First-principles data

r2SCAN on r2SCAN+rVV10 geometries predicts that a surface Ga atom (bonded to 3 O, and to C of the adsorbate; 0.8 Å below the adsorbate-free surface's top heavy atom) beside the adsorbed product of the step AlMe2* → AlMe* + Me* (earlier: AlMe3 monomer dissociates at its bond to Me) on InGaZnO₄ (amorphous, bare surface) (surface concentration Γ = 0.86 nm⁻²) (remark: one small patch, and a learned potential made the glass; the product may have lower forms) has a ground-state Bader charge of Ga of 1.63 e and a Bader charge on core-ionised Ga, counting the hole's positive charge of 1.99 e.